CoPTe (010) surface (#29), 11.6 Å thick film | PBEsol | surface energy 0.82 J/m²
NaMg2InSe4 (#121) | HISS | computed bandgap energy 3.39 eV